MACE-MPA-0 (machine-learned potential) run on NbRuO4 [No. 31], periodic 2/2 multilayer finished: volume = 12 Å³ per atom
DFT-HSE06 run on ordered MnAl0.5In0.5 [No. 123] (remark: doubtful: it includes the strain energy of another functional's geometry) finished: formation energy = 0.1 eV per atom
DFT-r2SCAN run on La4PTeSe2 [P2/m] finished: formation energy = -2.1 eV per atom
TPSS run on AgGaSeS [No. 25], periodic 1/1 multilayer finished: volume = 24 Å³ per atom
WC run on NiAs-type barium monoxide [No. 194] finished: shear modulus (Hill average) = 33.43 GPa, Young's modulus (Hill average) = 88.00 GPa, elastic constant C11 = 123.4 GPa, elastic constant C12 = 68.95 GPa, elastic constant C13 = 39.01 GPa, elastic constant C33 = 179.4 GPa; vs experimental value: BaO (cubic, Fm-3m): shear modulus 36 GPa (single crystal, 298 K, Hill average from single-crystal moduli)
DFT-PBEsol run on Li2TaNbO4 [No. 164], periodic 2/2 multilayer finished: mean electronic relative permittivity = 8.128, long-wavelength refractive index (mean over directions) = 2.851
PET-OMat-S (machine-learned potential) run on WMoRuRh [No. 123], periodic 2/2 multilayer finished: elastic constant C44 = 161.5 GPa, Poisson's ratio (Hill average) = 0.297, longitudinal speed of sound in a polycrystal = 5.703 km/s, transverse speed of sound in a polycrystal = 3.063 km/s, elastic Debye temperature = 413.9 K
DFT-HSE06 run on EuAgAs [No. 194] finished: spin polarisation near the Fermi level = 89.87 %, largest spin moment on one atom = 6.714 μB
DFT-PBEsol run on MnCoFe2 [No. 123], periodic 3/3 multilayer finished: formation energy = 0.0 eV per atom
TASK run on MoWIrCo [P4/mmm], 2 + 2 superlattice finished: calculated band gap = 0.0 eV
SevenNet-0 (machine-learned potential) run on BaLaLuO2 [No. 123], periodic 1/1 multilayer finished: bulk modulus = 39 GPa
DFT-PBEsol run on wolframite-type manganese molybdate (remark: not the ground state) finished: magnetic moment = 0.8 μB per atom
DFT-PBEsol run on Co4Ni [No. 71] finished: formation energy = 0.0 eV per atom
DFT-PBEsol run on Ba2Cu2BiAs [No. 187], periodic 1/1 multilayer finished: volume = 27 Å³ per atom
DFT (LDA) run on TaSeS [R-3m], 2 + 2 superlattice finished: density of states within about 0.4 eV of the Fermi level = 0.498 states/eV per atom
DFT-PBEsol run on ordered Al0.5Ga0.5N [No. 115], periodic 3/3 multilayer finished: density = 4.742 g/cm³, mean distance to the nearest neighbour = 1.916 Å, lattice constant a = 3.141 Å, lattice constant c = 13.28 Å, mean distance from Ga to its 4 nearest neighbours = 1.942 Å, mean distance from Al to its 4 nearest neighbours = 1.901 Å
DFT (LDA) run on MnFeCo2Ge2 [Pmc21], 1 + 1 superlattice finished: calculated band gap = 0.0 eV
DFT (LDA) run on δ-vanadium mononitride finished: density of states within about 0.4 eV of the Fermi level = 0.863 states/eV per atom
DFT-PBEsol run on Co4NiAg [No. 38] finished: volume = 11 Å³ per atom
DFT-HSE06 run on MoWCoNi [No. 129], periodic 1/1 multilayer finished: calculated band gap = 0.0 eV
DFT-PBEsol run on TaAuCoCd [No. 119] finished: formation energy = 0.1 eV per atom
DFT-PBEsol run on Hg4SrBiAs [R-3m], 2 + 2 superlattice finished: volume = 27 Å³ per atom
QSGW run on zinc-blende GeC [F-43m] finished: calculated band gap = 2.5 eV
DFT-PBEsol run on CaMnAsH [No. 129] finished: lattice constant a = 3.787 Å, lattice constant c = 8.148 Å, density = 4.857 g/cm³, mean distance to the nearest neighbour = 2.312 Å, mean distance from As to its 4 nearest neighbours = 2.382 Å